DFT results

Compound; Space group; Case; Method; Remark; Result
amorphous Ta2O5 with 4.7×10¹⁴ OH/cm²; -; "reaction O-H* + Hf(NMe2)4 → O-Hf(NMe2)3* + HNMe2 (Hf(NMe2)4 = tetrakis(dimethylamido)hafnium) at a full inhibitor layer of acetic acid (bound by AcOH + OH* → C2H3O2* + H2O; 3.9 per nm²), less one molecule per cell,, 10 Pa gas pressure, 1.27 nm² cell"; transition-state theory on r²SCAN+rVV10; "not checked against measurements; from a constrained structure, not a true saddle; one patch of a glass that a learned potential made; the slab has a lower form; with estimated vibrations"; "log kb (base 10, backward reaction, s⁻¹) at 250 °C 5.4; lg of the reactive collision probability at the surface at 250 °C 0.0"
an intermediate of the gas-phase oxidative addition CuI + H2 → CuH2I; -; singlet, with both the old and the new bonds; ωB97X-D3(BJ); -; "breaking H–H bond length 0.80 Å; Mayer bond order of the H-H bond cleaved in the reaction 0.64; Cu-H bond distance (bond that forms during the reaction) 1.69 Å; Mayer bond order of the Cu–H bond formed in the reaction 0.32"
aqueous equilibrium HF ⇌ F⁻ + H⁺; -; -; LC-ωPBE-D3(BJ)/SMD//B3LYP-D4 with no outer waters and a literature proton hydration energy; "the same calculation in ωB97M-V/SMD missed its lab check; the method's mean absolute error on like measurements is 3.8 log units"; acid dissociation exponent at 25 °C 13.0
TaP; I41md; free-standing 1.71 nm thick (001) film, 12 atomic layers, unlike faces with the top one Ta-terminated, 300 K, current along the more conductive in-plane <100> axis, by projection on atomic spheres; DFT (r2SCAN); "magnetic here, unlike the bulk, perhaps spuriously; functionals differ widely on its moments"; "fraction of the ballistic conductance carried by layer 7 from the top (Ta) 7.7 %; fraction of the ballistic conductance carried by layer 8 from the top (P) 1.5 %; fraction of the ballistic conductance carried by layer 9 from the top (Ta) 8.9 %; fraction of the ballistic conductance carried by layer 10 from the top (P) 1.9 %; fraction of the ballistic conductance carried by layer 11 from the top (Ta) 12.6 %; fraction of the ballistic conductance carried by layer 12 from the top (P) 7.9 %"
the gas-phase reaction SiBr3I → SiBr3 + I; -; -; a collision-limit estimate on CCSD(T)//PBE0-D3(BJ) with Lindemann falloff; not checked against measurements; upper-limit log10 k (k in s⁻¹) at 300 °C with 100 Pa of N2 as bath gas -10.5
amorphous indium gallium oxide with an atomic In:Ga ratio of 1:2; -; "In atom (neighbours O at 2.08, 2.13, 2.17, 2.18, 2.25 and 2.36 Å; nearest metal Ga at 2.98 Å; 6.02 Å from the defect) at an O vacancy holding one H (charge 0; as H on metal; the missing O was bonded to 2 In and 1 Ga; nearest metals Ga at 1.6 Å, In at 2.2 Å, In at 2.7 Å, Ga at 3.1 Å and Ga at 3.4 Å)"; HSE06 on r²SCAN geometries; "a learned potential made the glass; this form is never the stable one in HSE06"; "s-projected atomic spin population (PAW sphere) 0.008 electrons; p-electron spin moment of the atom within its PAW sphere 0.005 electrons; d-orbital spin population in the atom's PAW sphere 0.002 electrons"
reaction Ru(chd)(CO)* → Ru(chd)* + CO* on Ru(10-15); -; chd: 1,3-cyclohexadiene; r²SCAN+rVV10//rev-vdW-DF2; the same calculation in rev-vdW-DF2 missed its lab check; activation energy (Ea) relative to the adsorbed reactant state 0.22 eV
cubic AlSb; F-43m; Be dopant on an Al site, 1E20 defects/cc, defect charge -1, free-carrier scattering off; HSE06 (partly with r²SCAN force constants) + T-matrix and Boltzmann transport; the same calculation in r2SCAN missed its lab check on dopants that give free carriers; "mean phonon-defect scattering rate at 0.5 THz (mass perturbation only) 0.0013 ns⁻¹; mean phonon-defect scattering rate at 1 THz (mass perturbation only) 0.025 ns⁻¹; mean phonon-defect scattering rate at 1.5 THz (mass perturbation only) 0.21 ns⁻¹; mean phonon-defect scattering rate at 2 THz (mass perturbation only) 1.2 ns⁻¹; mean phonon-defect scattering rate at 3 THz (mass perturbation only) 2.3 ns⁻¹"
one Cd atom on free-standing graphene with a trivacancy; -; at its deepest site; r²SCAN+rVV10; -; "out-of-plane distance from the center plane of the sheet 0.07 Å; net atomic charge of Cd from Bader analysis 0.92 e; site-projected moment of Cd (Hirshfeld scheme) 0.09 μB; net magnetic moment (spin) 2 μB; nearest-neighbour Cd–C distance 2.05 Å"
thermal ALD of Ni2Si on Ni-terminated δ-Ni2Si(100) (axes b < a < c) from Ni(iPr-dad)2, then SiCl4, then H2; -; doses: 10 Pa for 2 s then 100 Pa for 10 s then 100 Pa for 10 s, with 5 s purges, iPr-dad: 1,4-diisopropyl-1,4-diazabutadiene; a mean-field microkinetic model on r²SCAN+rVV10//rev-vdW-DF2 (worse than guessing on published processes); "this model missed its lab check; growth from the precursor alone may be false; the model has no sink for the precursor's carbon, so any that stays limits growth; self-limited growth, off the film's composition; growth that counts as self-limited may still rise with the dose"; "net Ni gain per ALD cycle at a substrate temperature of 400 °C 6.5 atoms/nm²; net Si gain per ALD cycle at a substrate temperature of 400 °C 1.8 atoms/nm²"
4H-SiC; -; H dopant on a C site, polytype 4H, site C(k), defect charge +1, H off-site after relaxation, free-carrier scattering excluded, 1E20 defects/cm3, directional avg.; r²SCAN + T-matrix and Boltzmann transport; "this method missed its lab check on dopants that give free carriers; the defect's scattering is probably a little low"; "decrease in the lattice contribution to the thermal conductivity at 300 K 71 %; defect contribution to the thermal resistivity at 300 K 5.8 m K/kW"
an isolated pair of neutral Sc and Te atoms; -; lowest electronic state found, relative to the separate atoms; scalar-relativistic MP2; not checked against measurements; "interatomic potential energy U(r) at r = 0.6 Å 1051.4 eV; interatomic potential energy U(r) at r = 0.7 Å 619.9 eV; interatomic potential energy U(r) at r = 0.8 Å 391.5 eV; interatomic potential energy U(r) at r = 0.9 Å 259.3 eV; interatomic potential energy U(r) at r = 1 Å 176.1 eV; interatomic potential energy U(r) at r = 1.1 Å 120.0 eV"
S_Sc substitutional defect at the Al3Sc(111)/Ti(0001) coincidence-lattice interface; -; one solute atom per 0.87 nm², with Ti strained -1.6% and -1.6% to fit a 1:4 surface-cell match at 0° rotation; DFT (r2SCAN); "this method missed its lab check; an idealized interface, with no sites tried inside the Ti; the conductor would break within itself first"; "effect of solute on work of separation, per solute atom, Rice-Wang (positive = cohesion-enhancing, negative = embrittling), Al3Sc-side fracture surface carrying the solute 0.43 eV; change in Griffith work of interfacial separation due to the solute, per unit area, solute on the Al3Sc free surface after cleavage 0.08 J/m²"
C substituting for Si at the coincidence interface of tetragonal MoSi2(110) with Ti-terminated TiN(111); -; one solute atom per 0.71 nm², matched at 4:9 surface cells, rotated by 0.1°, TiN strained by 0.9% and 0.6%; DFT-PBEsol; "not checked against measurements; an idealized interface, with no sites tried inside the TiN; the solute relaxes over 1 Å off that site"; impurity segregation energy at the most favourable site with respect to a substitutional lattice site in bulk MoSi2 (negative = exothermic) -1.69 eV
amorphous Al2O3 with 7.2×10¹⁴ OH/cm²; -; reaction pyrrole → NC4H4* + H* (by N-H scission), 10 Pa gas pressure, 1.11 nm² cell; transition-state theory on HSE06-D3(BJ)//r²SCAN+rVV10; "r2SCAN+rVV10 missed its lab check on sticking probabilities; includes a surface proton's move; one patch of a glass that a learned potential made; the slab has a lower form; with estimated vibrations"; log10 of the first-order rate constant for reaction of the adsorbed species, in s⁻¹, at 250 °C -1.5
Ga2O3 in the amorphous phase; -; "O atom (bonded to 3 Ga; 3.53 Å from the defect) at an O vacancy (charge 0; the missing O was bonded to 3 Ga; nearest metals Ga at 1.6 Å, Ga at 1.6 Å, Ga at 3.0 Å, Ga at 3.1 Å and Ga at 3.8 Å)"; DFT (r2SCAN); "not checked against measurements; a learned potential made the glass; with the core hole its sign may differ"; "initial-state oxygen 1s core-electron binding energy minus its mean value in the film without defects 0.16 eV; ΔEB(O 1s, initial state) with respect to the same site in the defect-free cell 0.14 eV"
parallel bilayer of H-WTe2 on H-MoTe2 sliding from AbA BcB to AbA CaC stacking; -; sites labeled bottom to top, uppercase for anions and lowercase for cations, strained to the same lattice parameter; rev-vdW-DF2; "not checked against measurements; sensitive to the choice of valence shells"; "interlayer binding energy for AbA CaC stacking 22.64 meV/Å²; barrier to interlayer sliding (initial stacking AbA CaC) 23.23 meV per unit cell; energy barrier per unit area for sliding out of AbA CaC stacking 2.157 meV/Å²; sliding barrier (out of AbA BcB stacking) 20.74 meV per unit cell; max. interlayer shear stress (initial stacking AbA CaC) 530 MPa"
fcc Cu(111) / D022 Al3Hf(112) junction; -; stack given from the bottom upwards, 15:3 matched surface cells, coherency strain up to 3%, azimuthal misorientation 11° between successive crystals' close-packed rows; PBEsol + Landauer transport; "the same calculation in r2SCAN missed its lab check on sharp joins of pure metals; an idealized interface"; "RA product 1.38 fΩ m²; electron reflection coefficient R (mean), bottom Cu side incidence 68.5 %; mean electron reflection probability for incidence from the upper Al3Hf 27.9 %; areal Landauer conductance 0.3496 ×10¹⁵ S/m²"
ZrO2 in the tetragonal P42/nmc structure with Sr replacing 6.25% of the cations, charge-balanced by vacancies on 3.12% of the O sites; -; coherent with the (111) plane of the polar phase at -2% biaxial strain, in its own most stable orientation, one SQS supercell (Zr30Sr2O62); r²SCAN+rVV10; the tetragonal cell is distorted, and is tetragonal only on average; "average dynamical charge of Sr, Born (transverse) 2.56 e; average dynamical charge of Zr, Born (transverse) 5.38 e; average dynamical charge of O, Born (transverse) -2.69 e"
gas-phase dissociative electron attachment e⁻ + AlCl2(OPh) → AlCl2 + OPh⁻; -; -; B2GP-PLYP-D3(BJ)//ωB97X-D3(BJ); not checked against measurements; minimum energy thermochemically required for the reaction at 0 K 1.89 eV
dissociation of an isolated AlCl(OH2) molecule into Al(OH2) and Cl⁻ upon capture of a free electron; -; -; PBE0-D3(BJ)//ωB97X-D3(BJ); "not checked against measurements; a structure keeps a stray imaginary mode"; minimum energy thermochemically required for the reaction at 0 K 1.55 eV
bare W(110) slab; -; "tetrakis(dimethylamido)hafnium adsorbed on a full inhibitor layer of 3-hexyne (bound by hexyne → C6H9* + ½ H2; 3.4 per nm²), 1.48 nm² periodic slab model"; optB88-vdW//r²SCAN+rVV10; not checked against measurements; adsorption energy of the intact molecule, negative when bound -0.92 eV
CH3C* on Si-terminated PtSi(011) (axis setting b < a < c); -; periodic surface cell of 1.58 square nanometres; rev-vdW-DF2; the surface itself rearranges; "work function Φ at 2.5 nm⁻² 4.20 eV; mean Bader partial charge summed over each adsorbate, at 2.5 adsorbates per square nanometer -1.21 e; work function Φ at 3.8 nm⁻² 3.90 eV; mean Bader partial charge summed over each adsorbate, at 3.8 adsorbates per square nanometer -1.21 e; work function Φ at 7.6 nm⁻² 3.86 eV; mean Bader partial charge summed over each adsorbate, at 7.6 adsorbates per square nanometer -1.37 e"
pair of neutral Li and Al atoms in vacuum; -; lowest-lying state found, unrestricted orbitals; scalar-relativistic r²SCAN; -; "⟨S²⟩ value at R = 0.6 Å 2.10; ⟨S²⟩ value at R = 0.7 Å 2.11; ⟨S²⟩ value at R = 0.8 Å 2.11; ⟨S²⟩ value at R = 0.9 Å 2.10; ⟨S²⟩ value at R = 1 Å 2.10; ⟨S²⟩ value at R = 1.1 Å 2.09"
O vacancy with added N near the amorphous SiO2/amorphous InGaZnO4 interface; -; 2.2 angstroms inside the InGaZnO4 (amorphous) from interface 1; HISS; "one site in one model; includes a wider rearrangement of the stack; the same calculation in HSE06 missed its lab check"; (+2/-1) charge transition level above the VBM of amorphous InGaZnO4 2.42 eV
ScAg4; I4/m; r2SCAN structure; HSE06 + Boltzmann transport with a constant mean free path; not checked against measurements; "Δρ⊥/ρ0 (orbital, averaged over three axes, Bλ = 100 T·nm) 1.2 %; Δρ⊥/ρ0 (orbital, averaged over three axes, Bλ = 1000 T·nm) 30 %; longitudinal orbital MR (three-axis average, field × mean free path = 100 T nm) 0.71 %; longitudinal orbital MR (three-axis average, field × mean free path = 1000 T nm) 16 %"
gas-phase reaction TaMe5 → TaMe4 + Me; -; -; a collision-limit estimate on ωB97M(2)//PBE0-D3(BJ); not checked against measurements; "log10 of the upper-bound first-order rate constant (s⁻¹) in the high-pressure limit at 200 °C -7.2; log10 of the upper-bound first-order rate constant (s⁻¹) in the high-pressure limit at 300 °C -2.6; log10 of the upper-bound first-order rate constant (s⁻¹) in the high-pressure limit at 400 °C 0.6"
gas-phase reaction e + CBr → C⁺ + Br + 2e; -; -; r²SCAN-D4//ωB97X-D3(BJ); not checked against measurements; minimum energy thermochemically required for the reaction at 0 K 15.26 eV
AlH3F* -> AlH2F* + H* on γ-TiAl(110) with Al termination; -; -; RPBE//rev-vdW-DF2; a bond is so stretched that an adsorbate may be little more than its pieces; activation energy (Ea) relative to the adsorbed reactant state 0.30 eV
TaBr5 adsorbed on bare Cu(111); -; coverage 1.14 per nm², intact; rev-vdW-DF2; -; closest bonding distance of adsorbate Ta to surface Cu 2.56 Å
bare TiN(100) surface; -; "surface Ti atom (bonded to 5 N, and to C of the adsorbate; 0.1 Å below the adsorbate-free surface's top heavy atom) beside intact adsorbed (benzene)(1,3-cyclohexadiene)ruthenium, surface coverage 0.86 nm⁻²"; r²SCAN ΔSCF on r²SCAN+rVV10 geometries; "its lab check passed, but had no case like this; partly dissociated, with a bond stretched by over 18%"; "titanium 2p3/2 core-electron binding energy shift (ΔCEBE) from the same level in the substrate 0.07 eV; Ti 2p3/2 BE shift from the substrate line (initial-state part only) 0.15 eV; screening component of the substrate-referenced titanium 2p3/2 binding-energy shift -0.08 eV"
C; Fd-3m; Cu on C's site, charge 0, spin 3/2, about Td symmetry, nucleus: C with 3 C at 1.50 Å and 1 Cu at 1.79 Å, 1.79 Å from the atom with the most spin, mean of 4 alike; hybrid DFT (HSE06); -; "¹³C Fermi contact term a 23.8 MHz; ¹³C anisotropic hyperfine parameter b (A∥ = a + 2b) 15.6 MHz; atomic spin population (Voronoi partitioning) 0.380 electrons; s-projected spin magnetization within the atom's PAW sphere 0.018 electrons; atomic p spin population ρp (PAW sphere) 0.249 electrons"